Q: What does PBEsol ΔSCF on r2SCAN+rVV10 geometries give for a surface Si atom (bonded to 3 Si, and to N of the adsorbate; 0.2 Å below the adsorbate-free surface's top heavy atom) beside reacted SiH3(NEt2) (split into SiH3 (on Si) and C4H10N (on Si)) on bare Si(100) in the p(2×2) buckled-dimer reconstruction (adsorption density 0.85 nm⁻²) (remark: its lab check passed, but had no case like this; other products may be lower)?
A: The core-level Si 2p3/2 binding energy (from the vacuum level of the adsorbate-free surface, calibrated to one measured line) is 104.87 eV and the core-level Si 2p3/2 binding-energy shift (relative to the substrate's own line) is 0.53 eV.

Q: What does RPBE ΔSCF on r2SCAN+rVV10 geometries give for a surface Si atom (bonded to 3 Co and 3 Si, and to S of the adsorbate; level with the adsorbate-free surface's top heavy atom) beside reacted SF4 (split into FS (on Co and Si) and 3 × F (on Si)) on bare CoSi2(111), ending in a Si-Co-Si trilayer (coverage 0.91 per nm²) (remark: its lab check passed, but had no case like this; other products may be lower)?
A: The core-level Si 2p3/2 binding energy (from the Fermi level, calibrated to one measured line) is 99.45 eV and the core-level Si 2p3/2 binding-energy shift (relative to the substrate's own line) is -0.05 eV.

Q: What does RPBE ΔSCF on r2SCAN+rVV10 geometries give for a surface Si atom (bonded to 4 Ni and Si, and to O of the adsorbate; 0.1 Å below the adsorbate-free surface's top heavy atom; one of 2 alike) beside intact adsorbed hexafluoroacetylacetone (enol) on NiSi(010) (clean surface, Pnma indexing, b = shortest axis) (adsorption density 0.89 nm⁻²) (remark: its lab check passed, but had no case like this; the thin slab distorts; the surface is metastable, as it has a lower form)?
A: The core-level Si 2p3/2 binding energy (from the Fermi level, calibrated to one measured line) is 100.09 eV and the core-level Si 2p3/2 binding-energy shift (relative to the substrate's own line) is 0.41 eV.

Q: What does r2SCAN ΔSCF on r2SCAN+rVV10 geometries give for a Si atom (in C7H20NSi, which has no bond to the surface; bonded to 3 C and N) of reacted SiMe3(NEt2) (turned into C7H20NSi (with H from the slab, with no bond to the surface)) on a-SiO₂ (4.1 OH/nm²) (adsorption density 0.69 nm⁻²) (remark: its lab check passed, but had no case like this; one small patch, and a learned potential made the glass; the surface is metastable, as it has a lower form; other products may be lower)?
A: The core-level Si 2p3/2 binding energy (from the vacuum level of the adsorbate-free surface, calibrated to one measured line) is 106.82 eV, the core-level Si 2p3/2 binding-energy shift (relative to the substrate's own line) is -2.04 eV, the initial-state part of the Si 2p3/2 shift (relative to the substrate's own line) is -1.64 eV and the final-state (screening) part of the Si 2p3/2 shift (relative to the substrate's own line) is -0.40 eV.

Q: What does RPBE ΔSCF on r2SCAN+rVV10 geometries give for a Si atom (bonded to 3 H and N) of intact adsorbed SiH3(NMe2) on clean RuAl(110) (adsorption density 1.00 nm⁻²) (remark: its lab check passed, but had no case like this; at best metastable, as a reacted form is lower)?
A: The core-level Si 2p3/2 binding energy (from the Fermi level, calibrated to one measured line) is 101.21 eV.

Task: estimate the HSE06 ΔSCF on r2SCAN+rVV10 geometries result for a surface Si atom (bonded to 3 N, and to O of the adsorbate; 0.3 Å below the adsorbate-free surface's top heavy atom) beside intact adsorbed acetylacetone (enol) on bare β-Si3N4(0001) (coverage 0.67 per nm²) (remark: its lab check passed, but had no case like this; the surface is metastable, as it has a lower form; at best metastable, as a reacted form is lower).
Answer: core-level Si 2p3/2 binding energy (from the vacuum level of the adsorbate-free surface, calibrated to one measured line) 107.99 eV and core-level Si 2p3/2 binding-energy shift (relative to the substrate's own line) 1.17 eV

Q: What does PBEsol ΔSCF on r2SCAN+rVV10 geometries give for a surface Si atom (bonded to 2 Si and 4 Ti, and to Si of the adsorbate; 0.1 Å below the adsorbate-free surface's top heavy atom) beside intact adsorbed SiF4 on clean C54-TiSi₂(001) slab (adsorption density 0.64 nm⁻²) (remark: its lab check passed, but had no case like this; the thin slab distorts; the surface is metastable, as it has a lower form; a bond of the surface opens)?
A: The core-level Si 2p3/2 binding energy (from the Fermi level, calibrated to one measured line) is 99.31 eV and the core-level Si 2p3/2 binding-energy shift (relative to the substrate's own line) is 0.15 eV.

Q: What does r2SCAN ΔSCF on r2SCAN+rVV10 geometries give for a Si atom (in Cl3Si; bonded to 3 Cl, and to O of the surface) of reacted SiCl4 (split into Cl3Si (on Al and O) and Cl (on Al)) on clean α-Al₂O₃(0001) slab (adsorption density 0.73 nm⁻²) (remark: its lab check passed, but had no case like this; other products may be lower)?
A: The core-level Si 2p3/2 binding energy (from the vacuum level of the adsorbate-free surface, calibrated to one measured line) is 108.91 eV.

Task: estimate the PBEsol ΔSCF on r2SCAN+rVV10 geometries result for a Si atom (bonded to N and 3 C) of intact adsorbed trimethyl(pyrrolidino)silane on Ru(0001) (clean surface) (adsorption density 0.99 nm⁻²) (remark: its lab check passed, but had no case like this; the hole is probably overscreened in this small cell).
Answer: core-level Si 2p3/2 binding energy (from the Fermi level, calibrated to one measured line) 100.96 eV

Q: What does PBEsol ΔSCF on r2SCAN+rVV10 geometries give for a Si atom (bonded to 2 H and 2 Cl, and to O of the surface) of intact adsorbed SiH2Cl2 on a-InGaZnO₄ (6.9 OH/nm²) (adsorption density 0.86 nm⁻²) (remark: its lab check passed, but had no case like this; one small patch, and a learned potential made the glass; the surface is metastable, as it has a lower form; at best metastable, as a reacted form is lower)?
A: The core-level Si 2p3/2 binding energy (from the vacuum level of the adsorbate-free surface, calibrated to one measured line) is 106.88 eV.

Q: What does r2SCAN ΔSCF on r2SCAN+rVV10 geometries give for a surface Si atom (bonded to H, Si and Ge, and to C of the adsorbate; level with the adsorbate-free surface's top heavy atom) beside reacted ZnEt2 (split into C2H5Zn (on Ge) and C2H5 (on Si)) on Si0.5Ge0.5(100)-(2×1), with one H on each dimer atom (coverage 0.82 per nm²) (remark: its lab check passed, but had no case like this; one random arrangement of the alloy; other products may be lower)?
A: The core-level Si 2p3/2 binding energy (from the vacuum level of the adsorbate-free surface, calibrated to one measured line) is 104.30 eV, the core-level Si 2p3/2 binding-energy shift (relative to the substrate's own line) is 0.34 eV, the initial-state part of the Si 2p3/2 shift (relative to the substrate's own line) is -0.13 eV and the final-state (screening) part of the Si 2p3/2 shift (relative to the substrate's own line) is 0.47 eV.

Q: What does r2SCAN ΔSCF on r2SCAN+rVV10 geometries give for a Si atom (bonded to 3 H and Si) of intact adsorbed Si2H6 on hydroxyl-covered monoclinic HfO₂(1̄11) with OH densities of 2.3 nm⁻² (terminal) and 2.3 nm⁻² (bridging) (adsorption density 0.76 nm⁻²) (remark: its lab check passed, but had no case like this)?
A: The core-level Si 2p3/2 binding energy (from the vacuum level of the adsorbate-free surface, calibrated to one measured line) is 104.72 eV.